First-principles data

1. trigonal CaEu2Te3 (P-3m1): DFT (r2SCAN) formation enthalpy -1.9 eV/atom
2. orthorhombic Ba2MnAs2 (Ibam): DFT (r2SCAN) net magnetization 0.0 μB/atom
3. TiO2 (Imma): hybrid DFT (HSE06) net magnetization 0.0 μB/atom
4. high-temperature tetragonal La2NiO4: r2SCAN+U maximum magnetic moment on an individual atom 1.60 μ_B, volume magnetization μ0M 0.00 T, energy gain of the FM state over the most stable alternative spin configuration -139 meV per magnetic atom [experimental value: La2NiO4 (phase not stated): ordered moment 1.68 μB (for Ni, neutron diffraction)]